Calculated properties

PBEsol on r2SCAN+rVV10 geometries predicts that a free-standing (-111) film of 5 cation layers cut from monoclinic (P21/c) Hf0.5Zr0.5O2 (Hf and Zr in alternate planes, with 3 H2O taken up on each face per 44 Å² cell) (remark: not checked against measurements; sensitive to the arrangement of H) has a size of the vacuum-level shift from one face to the other of 0.01 eV.

LDA on r2SCAN+rVV10 geometries predicts that an unsupported (100) nanosheet comprising 8 cationic layers of t-ZrO2 (P42/nmc) (indexed on a 3.6 × 3.6 × 5.2 Å cell, with 1 NH3 taken up on each face per 37 Å² cell) (remark: not checked against measurements; it may have no barrier to the lower form; sensitive to the arrangement of H; only metastable) has a size of the vacuum-level shift from one face to the other of 0.88 eV.

LDA on r2SCAN+rVV10 geometries predicts that a free-standing (100) film of 6 cation layers cut from antipolar orthorhombic (Pbca) HfO2 (indexed on a 10.0 × 5.2 × 5.0 Å cell, with 1 HCl taken up on each face per 26 Å² cell) (remark: not checked against measurements; sensitive to the arrangement of H) has a size of the vacuum-level shift from one face to the other of 0.00 eV.

r2SCAN+rVV10 predicts that a free-standing rutile (P42/mnm) TiO2(101) slab with 6 cation layers (2×1 cell, with 2 × (O replaced by NH) on each face per 50 Å² cell) (remark: not checked against measurements; sensitive to the arrangement of H) has a size of the vacuum-level shift from one face to the other of 0.01 eV and an ionization energy shift with respect to the bare film (referenced to the bulk band edge, average of both faces) of -0.30 eV.